Computed values

We ran TPSS on In₂AlPAs₂(100) surface (No. 119) (6.2 Å film) (remark: doubtful: it includes the strain energy of another functional's geometry) and found that its surface energy is 0.62 J/m2.